Computed values

H loss from cyclo[CH₂CH₂CH₂CHCH]* to the surface, giving cyclo[CH₂CH₂CHCHCH]* + H*, on Ru(101̄1) was studied in RPBE//rev-vdW-DF2 (remark: not checked against measurements), where its reaction energy for separately adsorbed reactants and products equals -0.15 eV.
the reaction Mo(C2H4)Cp2Cl* → MoCp2Cl* + C2H4* on Mo(110) was studied in optB88-vdW//rev-vdW-DF2 (remark: this method puts whole depositions too far uphill), where its reaction energy for separately adsorbed reactants and products equals -0.06 eV.